DFT results

compound & system & theory & remark & result \\
\hline
gaseous CH3CCC(CH3)O & at 10 Pa with 100 Pa N2 as the bath gas & unimolecular rate theory on ωB97M-V//PBE0-D3(BJ) & this method missed its lab check on main-group rates; faster routes may be missing & log10 of an upper bound on the total one-step unimolecular decomposition rate in s⁻¹ (100 °C) -31.9; log10 of an upper bound on the total one-step unimolecular decomposition rate in s⁻¹ (200 °C) -21.2; log10 of an upper bound on the total one-step unimolecular decomposition rate in s⁻¹ (300 °C) -14.2; log10 of an upper bound on the total one-step unimolecular decomposition rate in s⁻¹ (400 °C) -9.4; temperature at which an upper bound on the total one-step unimolecular decomposition rate reaches 0.01 s⁻¹ 640 °C \\
gaseous Al(CH3)Br2 & at 10 Pa with 100 Pa N2 as the bath gas & unimolecular rate theory on r²SCAN-D4//PBE0-D3(BJ) & the same calculation in ωB97M-V missed its lab check on main-group rates & log10 of an upper bound on the total one-step unimolecular decomposition rate in s⁻¹ (100 °C) -26.1; log10 of an upper bound on the total one-step unimolecular decomposition rate in s⁻¹ (200 °C) -17.1; log10 of an upper bound on the total one-step unimolecular decomposition rate in s⁻¹ (300 °C) -11.4; log10 of an upper bound on the total one-step unimolecular decomposition rate in s⁻¹ (400 °C) -7.5; temperature at which an upper bound on the total one-step unimolecular decomposition rate reaches 0.01 s⁻¹ 640 °C \\
gaseous Pt(CH3)3Cp & 10 Pa in 100 Pa of N2 & unimolecular rate theory on CCSD(T)//PBE0-D3(BJ) & the same calculation in ωB97M-V missed its lab check on main-group rates; faster routes may be missing & log10 of an upper bound on the total one-step unimolecular decomposition rate in s⁻¹ (100 °C) -13.0; log10 of an upper bound on the total one-step unimolecular decomposition rate in s⁻¹ (200 °C) -6.3; log10 of an upper bound on the total one-step unimolecular decomposition rate in s⁻¹ (300 °C) -2.0; log10 of an upper bound on the total one-step unimolecular decomposition rate in s⁻¹ (400 °C) 1.0; temperature at which an upper bound on the total one-step unimolecular decomposition rate reaches 0.01 s⁻¹ 300 °C \\
gaseous BH2N(CH3)2 & at 10 Pa with 100 Pa N2 as the bath gas & unimolecular rate theory on r²SCAN-D4//PBE0-D3(BJ) & the same calculation in ωB97M-V missed its lab check on main-group rates; faster routes may be missing & log10 of an upper bound on the total one-step unimolecular decomposition rate in s⁻¹ (100 °C) -25.6; log10 of an upper bound on the total one-step unimolecular decomposition rate in s⁻¹ (200 °C) -16.0; log10 of an upper bound on the total one-step unimolecular decomposition rate in s⁻¹ (300 °C) -9.7; log10 of an upper bound on the total one-step unimolecular decomposition rate in s⁻¹ (400 °C) -5.5; temperature at which an upper bound on the total one-step unimolecular decomposition rate reaches 0.01 s⁻¹ 525 °C \\
gaseous Ru(cymene)(tmm) & 10 Pa in 100 Pa of N2, cymene: p-cymene, tmm: trimethylenemethane & unimolecular rate theory on r²SCAN-D4//PBE0-D3(BJ) & the same calculation in ωB97M-V missed its lab check on main-group rates & log10 of an upper bound on the total one-step unimolecular decomposition rate in s⁻¹ (100 °C) -23.0; log10 of an upper bound on the total one-step unimolecular decomposition rate in s⁻¹ (200 °C) -14.0; log10 of an upper bound on the total one-step unimolecular decomposition rate in s⁻¹ (300 °C) -8.1; log10 of an upper bound on the total one-step unimolecular decomposition rate in s⁻¹ (400 °C) -4.0; temperature at which an upper bound on the total one-step unimolecular decomposition rate reaches 0.01 s⁻¹ 465 °C \\
gaseous SiClF3 & at 10 Pa with 100 Pa N2 as the bath gas & unimolecular rate theory on ωB97M(2)//PBE0-D3(BJ) & the same calculation in ωB97M-V missed its lab check on main-group rates & log10 of an upper bound on the total one-step unimolecular decomposition rate in s⁻¹ (100 °C) -51.5; log10 of an upper bound on the total one-step unimolecular decomposition rate in s⁻¹ (200 °C) -37.3; log10 of an upper bound on the total one-step unimolecular decomposition rate in s⁻¹ (300 °C) -28.1; log10 of an upper bound on the total one-step unimolecular decomposition rate in s⁻¹ (400 °C) -21.8 \\
gaseous Al(MeCp) & at 10 Pa with 100 Pa N2 as the bath gas & unimolecular rate theory on r²SCAN-D4//PBE0-D3(BJ) & the same calculation in ωB97M-V missed its lab check on main-group rates & log10 of an upper bound on the total one-step unimolecular decomposition rate in s⁻¹ (100 °C) -34.4; log10 of an upper bound on the total one-step unimolecular decomposition rate in s⁻¹ (200 °C) -23.5; log10 of an upper bound on the total one-step unimolecular decomposition rate in s⁻¹ (300 °C) -16.3; log10 of an upper bound on the total one-step unimolecular decomposition rate in s⁻¹ (400 °C) -11.3; temperature at which an upper bound on the total one-step unimolecular decomposition rate reaches 0.01 s⁻¹ 725 °C \\
gaseous CH3NNH & at 10 Pa with 100 Pa N2 as the bath gas & unimolecular rate theory on ωB97M-V//PBE0-D3(BJ) & this method missed its lab check on main-group rates & log10 of an upper bound on the total one-step unimolecular decomposition rate in s⁻¹ (100 °C) -15.7; log10 of an upper bound on the total one-step unimolecular decomposition rate in s⁻¹ (200 °C) -9.6; log10 of an upper bound on the total one-step unimolecular decomposition rate in s⁻¹ (300 °C) -5.7; log10 of an upper bound on the total one-step unimolecular decomposition rate in s⁻¹ (400 °C) -3.0; temperature at which an upper bound on the total one-step unimolecular decomposition rate reaches 0.01 s⁻¹ 445 °C \\